Crystal & Space group & Theory & Result \\
\hline
V3CrAl & C2/m & DFT-r2SCAN & elastic constant C44 75.7 GPa; elastic constant C55 62.8 GPa; elastic constant C66 74.0 GPa; elastic constant C15 2.2 GPa; elastic constant C25 -3.3 GPa; elastic constant C35 -3.2 GPa \\
Ru2Ba2P2N & C2/m, No. 12 & DFT-r2SCAN & elastic constant C46 2.4 GPa \\
Al4PdLa & Cmcm, No. 63 & DFT-r2SCAN & elastic constant C44 49.2 GPa; elastic constant C55 71.4 GPa; elastic constant C66 53.3 GPa \\
Rb3BAs2 & C2/c, No. 15 & r2SCAN+rVV10 & elastic constant C46 1.9 GPa \\
Ag4ZnAl & Cmmm & DFT-r2SCAN & elastic constant C44 65.6 GPa; elastic constant C55 5.8 GPa; elastic constant C66 65.9 GPa \\
Mn2Fe3CrP6O24 & P1, No. 1 & r2SCAN+U & elastic constant C24 -10.4 GPa; elastic constant C25 -1.9 GPa; elastic constant C26 26.6 GPa; elastic constant C34 -11.3 GPa; elastic constant C35 14.6 GPa; elastic constant C36 10.7 GPa \\
VLaCa2N4 & Pmn21, No. 31 & DFT-r2SCAN & elastic constant C44 54.5 GPa; elastic constant C55 52.3 GPa; elastic constant C66 0.5 GPa \\
AuBi2Se2 & P21/m, No. 11 & r2SCAN+rVV10 & elastic constant C11 112 GPa; elastic constant C12 25.2 GPa; elastic constant C13 26.0 GPa; elastic constant C22 60.1 GPa; elastic constant C23 26.0 GPa; elastic constant C33 48.0 GPa \\
Y6Zn2S3 & C2/m & DFT-r2SCAN & elastic constant C46 17.5 GPa \\
Al2GaCa & Pnma, No. 62 & DFT-r2SCAN & elastic constant C11 103 GPa; elastic constant C12 24.4 GPa; elastic constant C13 33.4 GPa; elastic constant C22 115 GPa; elastic constant C23 31.6 GPa; elastic constant C33 121 GPa \\
potassium selenate tellurate & C2/c, No. 15 & DFT-r2SCAN & elastic constant C11 52.5 GPa; elastic constant C12 14.7 GPa; elastic constant C13 22.4 GPa; elastic constant C22 41.5 GPa; elastic constant C23 20.5 GPa; elastic constant C33 33.8 GPa \\
GeSb2Se4 & R-3m, No. 166 & r2SCAN+rVV10 & elastic constant C11 99.6 GPa; elastic constant C12 25.9 GPa; elastic constant C13 22.3 GPa; elastic constant C33 46.2 GPa; elastic constant C44 23.9 GPa; elastic constant C14 10.7 GPa \\